Calculated properties

We ran r2SCAN+rVV10 on Ba₂MnPuSe₅ (space group Cmc2₁) and found that its spin polarisation of the current is 100 %.

We ran r²SCAN on O₁₆Rh₃Sr₈Ta (space group I-4) and found that its spin polarisation of the current is -74 %.

We ran r²SCAN on BaF₁₂Rb₂Zn₃ (space group R-3m) and found that its spin polarisation of the current is -100 %.

We ran r2SCAN+rVV10 on Br₂Cu₂O₄Yb₃ (space group I4/mmm) and found that its spin polarisation of the current is 39 %.

We ran r2SCAN+U on Ag2NiF6 (space group P42/mnm) and found that its spin polarisation of the current is 100 %.

We ran r2SCAN+rVV10 on Ba3Ru2O7 (space group Cmmm) and found that its spin polarisation of the current is -60 %.

We ran r2SCAN+rVV10 on Cs₃Te₆TlU₂ (space group C2/m) and found that its spin polarisation of the current is 100 %.

When Cd₃Cs₂F₁₂Sc (space group R-3m) is calculated with r²SCAN, the spin polarisation of the current is -41 %.

When RbK2(CO3)2 (space group R-3m) is calculated with r²SCAN, the spin polarisation of the current is -100 %.

We ran r²SCAN on F₅Na₂Zn (space group Immm) and found that its spin polarisation of the current is -100 %.

When O₂₄P₆SnV₅ (space group P1) is calculated with r2SCAN+U, the spin polarisation of the current is 100 %.

We ran r2SCAN+rVV10 on Rb3TlNp2Te6 (space group C2/m) and found that its spin polarisation of the current is 87 %.

We ran r2SCAN+rVV10 on CsCe2S6 (space group Amm2) and found that its spin polarisation of the current is 100 %.

We ran r2SCAN+rVV10 on PuTe₃ (space group Cmcm) and found that its spin polarisation of the current is -39 %.

When Ce₃K₃S₈Ti (space group R-3m) is calculated with r2SCAN+rVV10, the spin polarisation of the current is 100 %.

When K4Ce3VO8 (space group R-3m) is calculated with r2SCAN+U, the spin polarisation of the current is 100 %.

When Cr₃Na₃Se₈V (space group R-3m) is calculated with r²SCAN, the spin polarisation of the current is 99 %.

When NiRbSe₃U (space group Cmcm) is calculated with r2SCAN+rVV10, the spin polarisation of the current is 100 %.

When Rb3U2NpS6 (space group C2/m) is calculated with r2SCAN+rVV10, the spin polarisation of the current is 100 %.

We ran r2SCAN+U on Cs₂F₁₂MoV₃ (space group R-3m) and found that its spin polarisation of the current is 100 %.

When PbV6O11 (space group C2/m) is calculated with r2SCAN+U, the spin polarisation of the current is 100 %.

When AcOPTc (space group P4/nmm) is calculated with r²SCAN, the spin polarisation of the current is -14 %.

When Sr2CoScPO3 (space group P4/nmm) is calculated with r²SCAN, the spin polarisation of the current is 45 %.

We ran r2SCAN+U on NiSbO4 (space group I41md) and found that its spin polarisation of the current is 100 %.

We ran r2SCAN+rVV10 on CsAgPuSeS2 (space group P21/m) and found that its spin polarisation of the current is 45 %.

When Ba4La4Cu4O9(BO3)3 (space group Pmm2) is calculated with r2SCAN+U, the spin polarisation of the current is 23 %.

We ran r2SCAN+rVV10 on MoNb₄S₁₀ (space group R3m) and found that its spin polarisation of the current is 21 %.

When FeHC₅O₄ (space group C2/m) is calculated with r²SCAN, the spin polarisation of the current is -100 %.